DFT results

Rb5CuO2S (space group P4/mmm), plane: (1 0 0), donors: 25, acceptors: 25, bias: 0.3, share: 20, permittivity: 23.9 by Kwant, on bands from HSE06's form (at 20% exact exchange) with spin-orbit coupling (remark: with a chosen permittivity of 23.9) => tunneling current density at 0.3 V reverse bias -1.9 log₁₀ of A/cm², zero-bias specific tunnel resistance 3.7 log₁₀ of Ω cm², peak tunnelling current density under forward bias -5.8 log₁₀ of A/cm²
Sr2Sn (space group Pnma), donors: 5, acceptors: 5, bias: 0.3 by Kwant, on bands from r2SCAN with spin-orbit coupling => tunneling current density at 0.3 V reverse bias 5.17 log₁₀ of A/cm², zero-bias specific tunnel resistance -4.2 log₁₀ of Ω cm², peak tunnelling current density under forward bias 2.5 log₁₀ of A/cm²